First-principles data

free-standing Hf0.5Zr0.5O2 slab (parent phase: polar orthorhombic Pca21, orientation: (001), cation layers: 4), P_s along c, interleaved Hf and Zr atomic layers, double-sided H2O adsorption, 2 per side per 26 Å² cell by r2SCAN+rVV10 (remark: not checked against measurements; it may have no barrier to the lower form; only metastable) => interlayer spacing between cation layers 1 and 2 (numbered from the positively polarized surface) 2.589 Å, interlayer spacing between cation layers 2 and 3 (numbered from the positively polarized surface) 2.538 Å, interlayer spacing between cation layers 3 and 4 (numbered from the positively polarized surface) 2.693 Å
a free-standing (10-10) film of 8 cation layers cut from hexagonal (P-3m1) La2O3, indexed on a 3.9 × 3.9 × 6.1 Å cell, bare by r2SCAN+rVV10 (remark: not checked against measurements) => cation sublattice layer spacing L1–L2 (L1 at the face with the higher vacuum level E_vac) 3.347 Å, cation sublattice layer spacing L2–L3 (L1 at the face with the higher vacuum level E_vac) 3.439 Å, cation sublattice layer spacing L3–L4 (L1 at the face with the higher vacuum level E_vac) 3.400 Å, cation sublattice layer spacing L4–L5 (L1 at the face with the higher vacuum level E_vac) 3.407 Å, cation sublattice layer spacing L5–L6 (L1 at the face with the higher vacuum level E_vac) 3.400 Å, cation sublattice layer spacing L6–L7 (L1 at the face with the higher vacuum level E_vac) 3.438 Å
free-standing (100) slab of monoclinic (P21/c) HfO2 with 6 cation layers, 27 Å² surface cell, each side modified by 1 × (−3 O, +2 N) by r2SCAN+rVV10 (remark: not checked against measurements) => vertical distance from cation layer 1 to cation layer 2, counted from the surface and averaged over the upper and lower faces 2.048 Å, vertical distance from cation layer 2 to cation layer 3, counted from the surface and averaged over the upper and lower faces 2.788 Å, vertical distance from cation layer 3 to cation layer 4, counted from the surface and averaged over the upper and lower faces 2.234 Å